chalcopyrite CaGeN2(110)/tetragonal TeO2(110) interface by r²SCAN+rVV10 → work of separation 2.02 J/m2, shortest interfacial contact distance 1.91 Å, interfacial dipole 0.13 eV
Cmcm Ta3N5(001) on I4/mmm K2HgO2(110) by r²SCAN+rVV10 → work of separation 1.59 J/m2, shortest interfacial contact distance 2.16 Å, interfacial dipole 2.50 eV
rhombohedral Ba2NF(0001)/tetragonal Ga2Te5(100) interface by r²SCAN+rVV10 → work of separation 0.41 J/m2, shortest interfacial contact distance 3.05 Å, interfacial dipole -1.91 eV
Ru(0001) on CaF2(111) (fluorite structure) by r²SCAN+rVV10 (remark: this method failed a lab check: a work of adhesion's change between two substrates) → work of separation 0.59 J/m2, adhesion energy W_ad (capped at twice the metal's surface energy) 0.59 J/m2, equilibrium contact angle 145 degrees
Pnma CuSbS2(100) on I222 Ag2BaSnSe4(001) by r²SCAN+rVV10 → work of separation 0.36 J/m2, shortest interfacial contact distance 2.62 Å, interfacial dipole 0.21 eV
CsCl-type TiRe(111)/orthorhombic Sn2S3(001) interface by r²SCAN+rVV10 (remark: this method failed a lab check: work of separation) → work of separation 3.05 J/m2
Cu3Au(111) on AlN(10−10) (wurtzite structure) by r²SCAN+rVV10 (remark: this method failed its lab check) → work of separation 1.88 J/m2, adhesion energy W_ad (capped at twice the metal's surface energy) 1.88 J/m2, equilibrium contact angle 81 degrees
cubic Ir(110)/trigonal BaSb2O6(10-11) interface by r²SCAN+rVV10 (remark: this method failed a lab check: work of separation) → work of separation 2.01 J/m2
W(110) in contact with Zr-ended aluminium diboride-structured ZrB2(0001) by r²SCAN+rVV10 → work of separation 4.95 J/m2, adhesion energy W_ad (capped at twice the metal's surface energy) 4.95 J/m2, equilibrium contact angle 75 degrees, separation between the metal and substrate slabs 2.57 Å
Cu(111) on TaN-ended TaN(0001) (ε-TaN structure) by r²SCAN+rVV10 → work of separation 2.08 J/m2, adhesion energy W_ad (capped at twice the metal's surface energy) 2.08 J/m2, equilibrium contact angle 83 degrees, separation between the metal and substrate slabs 2.02 Å
orthorhombic PdF4(110)/tetragonal TlInSe2(110) interface by r²SCAN+rVV10 → work of separation 1.34 J/m2, shortest interfacial contact distance 2.21 Å, interfacial dipole 3.91 eV
tetragonal AlInP2(100) [zincblende (110)]/tetragonal CdGeAs2(110) interface, fit 2 by r²SCAN+rVV10 → work of separation 1.00 J/m2, shortest interfacial contact distance 2.32 Å, interfacial dipole 0.19 eV